Computed values

LaGa3 (C2/m), (001) surface, 13.9 Å film / DFT-PBEsol / electronic DOS in a window of about ±0.2 eV centered on the Fermi energy: 0.383 states/eV per atom
Heusler TiPd2Sn(110) slab (Fm-3m, no. 225), thickness t = 9.0 Å / TM / electronic DOS in a window of about ±0.2 eV centered on the Fermi energy: 0.897 states/eV per atom
VIrCoAl(110) slab (F-43m, no. 216), thickness t = 8.3 Å / DFT (r2SCAN) (remark: doubtful) / electronic DOS in a window of about ±0.2 eV centered on the Fermi energy: 0.498 states/eV per atom / spin polarisation near the Fermi level: 12.98 % / maximum site-projected spin moment: 1.398 Bohr magnetons
AlBiS2 (P2/c, no. 13) / DFT-PBEsol / electronic DOS in a window of about ±0.2 eV centered on the Fermi energy: 0.105 states/eV per atom
Ir3Co2(10-11) slab (R-3m, no. 166), thickness t = 9.2 Å / DFT-PBEsol / electronic DOS in a window of about ±0.2 eV centered on the Fermi energy: 1.465 states/eV per atom / spin polarisation near the Fermi level: -20.91 % / maximum site-projected spin moment: 1.715 Bohr magnetons
TiTaMo4 (Cmmm, no. 65) / EV93 / electronic DOS in a window of about ±0.2 eV centered on the Fermi energy: 0.590 states/eV per atom
MgIrZn2(100) slab (I-4m2, no. 119), thickness t = 5.6 Å / DFT (r2SCAN) (remark: doubtful) / electronic DOS in a window of about ±0.2 eV centered on the Fermi energy: 0.386 states/eV per atom
BaCo2Si2, (101) film, about 11 Å thick (on the ordered crystal's own axes), with Pb for the outermost Si / BEEF-vdW / electronic DOS in a window of about ±0.2 eV centered on the Fermi energy: 0.668 states/eV per atom
Y4Ag3Zn(110) slab (P4/mmm, no. 123), thickness t = 5.0 Å / HISS (remark: doubtful) / electronic DOS in a window of about ±0.2 eV centered on the Fermi energy: 0.827 states/eV per atom
AgCu9(100) slab (C2/m, no. 12), thickness t = 8.1 Å / DFT-PBEsol (remark: doubtful) / electronic DOS in a window of about ±0.2 eV centered on the Fermi energy: 0.374 states/eV per atom
CaIrCoSi2 (I-4m2), (100) surface, 4.0 Å film / DFT-PBEsol / electronic DOS in a window of about ±0.2 eV centered on the Fermi energy: 0.899 states/eV per atom / spin polarisation near the Fermi level: -36.18 % / maximum site-projected spin moment: 0.478 Bohr magnetons
NbWMoSe6 (Cm, no. 8), two-dimensional (2D) nanosheet, 1-layer slab / OFR2 / electronic DOS in a window of about ±0.2 eV centered on the Fermi energy: 0.492 states/eV per atom
SrPtGa3(100) slab (Cmcm, no. 63), thickness t = 9.4 Å / GAM (remark: doubtful) / electronic DOS in a window of about ±0.2 eV centered on the Fermi energy: 0.404 states/eV per atom
Zr8N2O(010) slab (C2/m, no. 12), thickness t = 3.8 Å / HSE12s / electronic DOS in a window of about ±0.2 eV centered on the Fermi energy: 0.694 states/eV per atom
InBSb2 (P3m1) / DFT (r2SCAN) / electronic DOS in a window of about ±0.2 eV centered on the Fermi energy: 0.203 states/eV per atom / Fermi-surface average of v_F: 4.392 10⁵ m/s
Zr4CoPd(101) slab (P4/mcc, no. 124), thickness t = 4.1 Å / DFT (r2SCAN) / electronic DOS in a window of about ±0.2 eV centered on the Fermi energy: 1.122 states/eV per atom